Calculated properties

Calculations on the point defect Ta_i in cubic yttrium oxide (Ia-3) with HSE06 hybrid DFT yield a distance between Ta and its nearest neighbor O in the -1 charge state of 2.32 Å.
Calculations on an O atom (bonded to 1 In and 2 Ga at 1.85 to 2.15 Å) in amorphous phase of In-Ga-Zn-O with 2:2:1 cation stoichiometry (defect-free, melt-quenched sample 7) with r2SCAN meta-GGA (remark: such values missed their lab check; a learned potential made the glass) yield a ¹⁷O quadrupolar coupling constant C_Q of 5.19 MHz and an EFG asymmetry parameter η of 0.84.
With rev-vdW-DF2//r²SCAN+rVV10, we obtain for EtSH adsorbed on chlorinated monoclinic HfO2(-111), with 2.3 terminal Cl and 6.9 bridging Cl per nm² (coverage 0.76 per nm², intact) (remark: not checked against measurements) an adsorption energy (negative if bound) of -0.38 eV.
With HSE06 on r²SCAN geometries, we obtain for an O atom (neighbours Zn at 1.97 Å (which has 4 O), Zn at 2.04 Å (4 O), In at 2.11 Å (5 O), Zn at 2.18 Å (4 O); H at 2.18 Å; 2.18 Å from the defect) at interstitial H (charge 0; as H on metal; nearest metals Zn at 1.6 Å, Zn at 1.8 Å, In at 2.7 Å, Zn at 2.9 Å and Zn at 2.9 Å) in amorphous indium zinc oxide with an atomic In:Zn ratio of 1:5 (remark: a learned potential made the glass; the structure isn't a minimum in HSE06; this form is never the stable one in HSE06) a ¹⁷O isotropic hyperfine coupling constant of -50.0 MHz, a principal ¹⁷O hyperfine coupling constant of smallest magnitude of -24.0 MHz, an intermediate-magnitude principal value of the ¹⁷O hyperfine tensor of -25.0 MHz and a largest-magnitude principal value of the ¹⁷O hyperfine tensor of -101 MHz.
Calculations on interstitial La at the 90° Shockley partial in Si (Fd-3m) (Burgers vector 1/6⟨112⟩, line along ⟨110⟩, glide plane (111), core structure: glide set, with the double-period reconstruction, one defect per 15.4 Å of line) with r2SCAN meta-GGA yield a nearest-neighbor distance of La at the dislocation core, charge state +1 of 2.77 Å, a q_Löwdin(La) at the dislocation core, defect charge q = +1 of 0.11 e, a distance from the dislocation core center to the most stable site, q = +1 of 2.0 Å and an excess Voronoi volume of its most stable site in the clean dislocation core, for charge state +1 of 4.4 %.
Calculations on substitutional Al on the Cu sublattice paired with a single Cu vacancy in Cu2Al3 (P-3m1) with r2SCAN meta-GGA (remark: this method missed its lab check on diffusion in compounds) yield an effective defect formation energy in the stoichiometric compound at 300 °C of 1.59 eV.
With PBEsol at r²SCAN's lattice, we obtain for the H_i–H_i center in HfSiO4 (hafnium silicate) (I41/amd) (C2 geometry, q = -2) a 2nd smallest bond length r(H–Si) at the defect centre of 1.585 Å and a d_min(H–Si) at the defect of 1.585 Å.
With ωB97M-V//ωB97X-D3(BJ), we obtain for the gas-phase dissociation GaOI⁻ → GaI⁻ + O (remark: not checked against measurements) a 0 K dissociation energy of 4.51 eV.